First-principles data

(10-14)-oriented MnCl₂ surface, reaction Mn* + 2 Cl* + 2 NH3(g) → Mn vacancy + MnCl2(NH3)2(g) at a top Mn atom (originally bonded to 5 Cl), 1.58 nm² surface cell | ωB97M-V//r2SCAN+rVV10 (remark: not checked against measurements) | ΔE_rxn per atom removed (overall reaction) 1.03 eV
a-InGaZnO₄ at a low density of 5.53 g/cm³, O atom (bonded to 1 In and 3 Zn; 3.34 Å from the defect) at an O vacancy (charge +2; the missing O was bonded to 2 In and 1 Zn; nearest metals In at 2.2 Å, In at 2.4 Å, Zn at 2.6 Å, Zn at 3.7 Å and Zn at 3.7 Å) | r2SCAN (remark: not checked against measurements; a learned potential made the glass; without the cell's charged background, about 0.2 eV higher per unit of positive charge; with the core hole its sign may differ) | initial-state O 1s core-level shift (CLS) from the mean O binding energy in the defect-free film 0.23 eV | initial-state O 1s core-level shift (CLS) from the same atom's binding energy in the pristine structure 0.11 eV
clean Ru(0001) surface, reaction C2H3O2* → C2H3O* + O* at a full inhibitor layer of acetic acid (bound by AcOH → C2H3O2* + ½ H2; 7.6 per nm²), 1.57 nm² supercell | r2SCAN+rVV10 (remark: this method missed its lab check on layers' densities and losses; other bonds change too) | activation energy (E_act) 2.78 eV
NaCl-type GaN with Ge on 12.5% of cation sites, compensated by 4.17% cation-site vacancies, fully relaxed, single Ga₄₀Ge₆N₄₈ SQS | r2SCAN+rVV10 | average QTAIM atomic charge of Ga 1.76 e | average QTAIM atomic charge of Ge 2.13 e | average QTAIM atomic charge of N -1.73 e
amorphous In-Ga-Zn-O (In:Ga:Zn = 5:1:6), Zn atom (neighbours O at 1.94, 1.99 and 2.14 Å; H at 1.58 Å; nearest metal Zn at 2.77 Å; 1.58 Å from the defect) at an O vacancy holding one H (charge -1; as H on metal; the missing O was bonded to 2 In and 2 Zn; nearest metals Zn at 1.8 Å, In at 2.0 Å, Zn at 2.3 Å, In at 2.7 Å and In at 3.7 Å) | HSE06 on r2SCAN geometries (remark: such values missed their lab check; a learned potential made the glass; it may ionize in a larger cell; metals trap two of the electrons, and in HSE06 such forms are almost never as stable as charge +1) | ⁶⁷Zn NQCC (C_Q) 24.9 MHz | EFG asymmetry parameter η 0.67
reaction TiCp(NH)Cl2* → Ti(HCl)CpNCl* on N/Ti-terminated TiN(100) | harmonic transition-state theory on optB88-vdW//rev-vdW-DF2 (remark: the same calculation in rev-vdW-DF2 missed its lab check on barriers; only an estimate, as no saddle converged) | decadic logarithm of the forward rate coefficient in s⁻¹ at 200 °C -13.2 | decadic logarithm of the forward rate coefficient in s⁻¹ at 300 °C -8.3 | decadic logarithm of the forward rate coefficient in s⁻¹ at 400 °C -4.8 | log10 kr (s⁻¹) for the reverse reaction at 300 °C 13.1
bilayer of a-Al₂O₃ on top of a-SiO₂, mean line of the regular O atoms inside the amorphous SiO2 in a stack | PBEsol ΔSCF on HSE06 geometries (remark: one small model of the interface; includes this model's interface dipole) | ΔEB(O 1s) referenced to the average line position inside the a-Al₂O₃ layer 0.68 eV
Si(100)-(2×1), with one H on each dimer atom, reaction Si-H* + HfCp(OMe)3 → Si-OMe* + HfH(C5H5)(OMe)2 (HfCp(OMe)3 = (cyclopentadienyl)trimethoxohafnium), 1.18 nm² cell | HSE06-D3(BJ)//r2SCAN+rVV10 (remark: r2SCAN+rVV10 missed its lab check on barriers; the saddle covers only part of the step) | ΔE‡ (from the adsorbed state) 0.69 eV | transition-state energy referenced to the reactants at infinite separation 0.00 eV
alpha-quartz SiO2 (space group P3221), C on O's site next to C on Si's site, charge +1, C1 symmetry, local vibrational mode: the highest of 3 | r2SCAN (remark: its lab check passed, but had no case like this) | ω_harm 1500 1/cm | ω_harm (both defect ¹²C → ¹³C) 1463 1/cm
the aqueous reaction H2O + Si(OH)3(C(SiH3)3) → Si(OH)4 + SiH3(CH(SiH3)2), undissociated molecules at 1 mol/L in pure water, no explicit solvent | ωB97M-V/SMD//B3LYP-D4 (remark: checked against only a few measurements) | free-energy change ΔG from reactants to products at 25 °C -86.7 kJ/mol | ΔE_elec of reaction -63.5 kJ/mol
amorphous In-Ga-Zn-O (In:Ga:Zn = 1:1:2), O atom (bonded to 1 In, 1 Ga and 2 Zn at 1.89 to 2.12 Å), quenched structure 6, no defects | r2SCAN with semicore states (remark: such values missed their lab check; a learned potential made the glass; the sign means little, as η is near 1) | NQCC C_Q for ¹⁷O 2.71 MHz
a-GaZnO (Ga:Zn = 1:5), Ga atom (neighbours O at 1.82, 1.85 and 1.86 Å; nearest metal Ga at 2.90 Å; 2.0 Å from the defect) with the most spin in its sphere at an O vacancy (charge +1; the missing O was bonded to 2 Ga and 1 Zn; nearest metals Ga at 1.8 Å, Ga at 2.0 Å, Zn at 2.6 Å, Zn at 3.0 Å and Zn at 3.4 Å) | LAK on r2SCAN geometries (remark: not checked against measurements; a learned potential made the glass; the isotropic part lacks core polarization; this form is never the stable one in HSE06) | a_iso for ⁶⁹Ga 794 MHz | smallest-magnitude principal value of the ⁶⁹Ga hyperfine tensor 738 MHz | intermediate-magnitude principal value of the ⁶⁹Ga hyperfine tensor 740 MHz | ⁶⁹Ga hyperfine tensor eigenvalue of greatest magnitude 904 MHz
reaction Pt(acac)2(g) + SiH3CH3(g) → PtSi(s) + 2 CH3C(O)CHCCH2(g) + HCHO(g) + 2 H2(g) + H2O(g), acac: acetylacetonate | optB88-vdW//rev-vdW-DF2 (remark: this method missed its lab check, putting depositions too far uphill) | reaction energy (electronic) 3.05 eV | free energy change of the reaction at 200 °C, 1 bar of each gas -0.44 eV | free energy change of the reaction at 300 °C, 1 bar of each gas -1.07 eV | free energy change of the reaction at 400 °C, 1 bar of each gas -1.70 eV
reaction Mo((CH3)3CN)2(N(CH3)2)2* → Mo((CH3)3CN)2(N(CH3)2)* + N(CH3)2* on Mo(110) precovered with 4.6 NH per nm², surface cell area 1.75 nm² | harmonic transition-state theory on RPBE//rev-vdW-DF2 (remark: may be too fast, as any rise to the separated fragments isn't counted) | log10 of the reactive sticking coefficient at 300 °C, neglecting site blocking by the layer -23.0
a-InZnO (In:Zn = 1:2), In atom (neighbours O at 2.13, 2.13, 2.17, 2.20, 2.25 and 2.35 Å; nearest metal Zn at 3.11 Å; 5.24 Å from the defect) at an O vacancy holding one H (charge 0; as H on metal; the missing O was bonded to 3 Zn; nearest metals Zn at 1.6 Å, Zn at 1.7 Å, Zn at 2.8 Å, Zn at 3.1 Å and In at 3.2 Å) | LAK on r2SCAN geometries (remark: a learned potential made the glass; this form is never the stable one in HSE06) | spin-up minus spin-down s-electron count in the atomic PAW sphere 0.001 electrons | p-orbital spin population in the atom's PAW sphere 0.000 electrons | d spin density integrated over the atom's PAW sphere 0.000 electrons
gas-phase reaction GaMe2(NEt2) → GaMe2(NHEt) + C2H4 | transition-state theory on CCSD(T)//PBE0-D3(BJ) (remark: not checked against measurements) | log10 k∞ (s⁻¹) at 200 °C -18.2 | log10 k∞ (s⁻¹) at 300 °C -12.6 | log10 k∞ (s⁻¹) at 400 °C -8.7
Mo2C (space group Pbcn), r2SCAN structure, axes a < c < b | r2SCAN | (ρ₀λ)_a, constant mean free path 9.60 ×10⁻¹⁶ Ω m² | product of bulk resistivity and electron mean free path for current along b, with constant mean free path 13.9 ×10⁻¹⁶ Ω m² | (ρ₀λ)_c, constant mean free path 9.42 ×10⁻¹⁶ Ω m² | ρ0λ from the directionally averaged conductivity in the constant-mean-free-path approximation 10.6 ×10⁻¹⁶ Ω m²
I-covered W(110) (3.5 I atoms per nm² on the terrace), etch step *WI3 + *I → WI4(g) (the W is an adatom, and takes I from the terrace), 1.13 nm² surface cell | RPBE//r2SCAN+rVV10 (remark: not checked against measurements; other bonds change too; the open-shell product is less sure) | net reaction energy after product desorption 4.02 eV | product desorption energy 3.81 eV
CH₂C(CH)N on Al-terminated θ-CuAl₂(001) | optB88-vdW//rev-vdW-DF2 (remark: the same calculation in rev-vdW-DF2 missed its lab check; the surface itself rearranges) | formation energy E_f with respect to gaseous CH₄, NH₃ and H₂ 2.60 eV
Ge (space group P63/mmc), Te on Ge's site at the I3 (T2) stacking fault on (0001), charge 0, relative to its site in the bulk | HSE06 on r2SCAN geometries (VASP) (remark: not checked against measurements; the cell has little or no gap; the charge may not stay on the guest; a lower structure may be missing) | E_seg (hexagonal stacking, 1.2 Å from the fault midplane) 0.125 eV | site energy at 2.1 Å from the fault center (cubic stacking) -0.099 eV
H-covered 4H-SiC(000-1), neutral S atom on C's site, 0.98 nm² cell | r2SCAN+rVV10 (remark: includes a rearrangement of the surface) | Hirshfeld charge of the S atom (in the third atomic layer) 0.07 e
loss of one H atom from adsorbed CH₃CH to the surface, forming CH₃C* and H*, on Si-terminated Mo₅Si₃(110) | RPBE//rev-vdW-DF2 (remark: not checked against measurements) | reaction energy relative to isolated adsorbed species, without coadsorbate interactions -0.13 eV
[Pb(H₂O)₆]²⁺ + CH₂N₅⁻ = [Pb(CH₂N₅)(H₂O)₄]⁺ + 2 H₂O (aqueous), ligand, in any protonation state: 5-aminotetrazolate | PBE0-D3(BJ)/SMD//B3LYP-D4 with 12 explicit outer waters (remark: the same calculation in ωB97M-V/SMD missed its lab check; the method's mean absolute error on like measurements is 2.2 log units) | log10 of the complex formation constant at 25 °C 2.2
aqueous reaction H3PO4 + Hf(NH2)3(NHHf(NH2)3) → Hf(NH2)4 + P(O)(OH)2(OHf(NH2)3), un-ionized molecules at 1 M in pure water, without explicit solvation | ωB97M-V/C-PCM//B3LYP-D4 (remark: checked against only a few measurements) | free-energy change ΔG from reactants to products at 25 °C -105.2 kJ/mol
an isolated pair of neutral Ru and Te atoms, lowest electronic state found | scalar-relativistic r2SCAN | gap from the lowest to the next electron configuration found with the atoms 1.1 Å apart 0.11 eV | gap from the lowest to the next electron configuration found with the atoms 1.2 Å apart 0.88 eV | gap from the lowest to the next electron configuration found with the atoms 1.3 Å apart 0.17 eV | gap from the lowest to the next electron configuration found with the atoms 1.5 Å apart 0.51 eV | gap from the lowest to the next electron configuration found with the atoms 1.6 Å apart 0.42 eV | gap from the lowest to the next electron configuration found with the atoms 1.8 Å apart 0.03 eV
first transition state in the aqueous cleavage of the Ge-H bond of Ge(GeH3)F2-H (a cluster model of germanium) by HF, 3 further explicit waters, etchant at 1 mol/L, associative path; at this point: Ge-F forms and H transfer | ωB97M-V/SMD//B3LYP-D4 | Ge–H(leaving group) Wiberg bond index 0.91 | IAO partial charge of the central Ge 1.13 e | q_IAO(leaving H) -0.09 e | WBI(Ge–F, forming) 0.19
H_i in a-In-Ga-Zn-O (In:Ga:Zn = 2:2:1), S3 (168-atom structural model) | HSE06 + transition-state theory with r2SCAN prefactors (remark: a learned potential made the glass; the activation energy is too high, to judge by measurements) | activation energy for defect diffusion (charge +1, 100–400 °C) 1.22 eV | log10 of the diffusion pre-exponential factor D0 in cm²/s, charge state +1, 100 to 400 °C -1.9
Σ39 (752)[-111] symmetric tilt grain boundary in CsCl-type RhAl | r2SCAN | radius of the largest sphere that contains no nucleus 2.11 Å
clean β-Ga₂O₃(010), reaction Ga* + ZrCl4(g) → [1 Zr in Ga's place, with 1 Cl adsorbed]* + GaCl3(g) at a top Ga atom (originally bonded to 3 O), 1.37 nm² surface cell | r2SCAN+rVV10 (remark: not checked against measurements; the surface is metastable, as it has a lower form) | energy change of the conversion reaction -2.17 eV
decomposition of surface-bound CH₂ to surface-bound CH and hydrogen adatom on Ni(111) | optB88-vdW//rev-vdW-DF2 (remark: the same calculation in rev-vdW-DF2 missed its lab check) | transition-state energy relative to the adsorbed reactant 0.31 eV
clean GaN(10-10) surface, neutral O atom on N's site, 1.32 nm² surface cell | r2SCAN+rVV10 (remark: this method missed its lab check; the reference has a trapped carrier, so it depends on that one's depth) | E_seg(6→surface), negative = favourable -1.82 eV | segregation energy, 6th atomic layer → 2nd atomic layer (negative = favourable) -0.50 eV | energy change on moving the atom from the sixth to the fourth layer -0.18 eV
reaction Rh(cod)Cp(g) + 13 (CH3)2NNH2(g) → Rh(s) + 13 CH3NCH2(g) + 13 HCN(g) + 43/2 H2(g), cod: 1,5-cyclooctadiene | optB88-vdW//rev-vdW-DF2 (remark: this method missed its lab check, putting depositions too far uphill) | reaction energy (electronic) 22.06 eV | free energy change of the reaction at 200 °C, 1 bar of each gas -7.78 eV | free energy change of the reaction at 300 °C, 1 bar of each gas -12.68 eV | free energy change of the reaction at 400 °C, 1 bar of each gas -17.66 eV